Computed values

[r2SCAN] N3 Ti1 Zr2 [Immm], C at infinite dilution: solution energy of C on the N site = -1.35 eV, ΔH_sol(C on N site) at saturation = -0.08 eV, C_N defect relaxation volume ΔV_rel = 1.9 Å3
[r2SCAN] Nd1 Ni2 Sn2 [P4/nmm], (111) surface, spin-restricted: specific surface energy = 1.25 J m-2
[r2SCAN] Hf1 Re2 [P6_3/mmc], (21-30) surface: workfunction = 4.22 eV
[r2SCAN+rVV10] Pb4Bi2S7 [Cmcm]: net magnetization = 0.00 μ_B/atom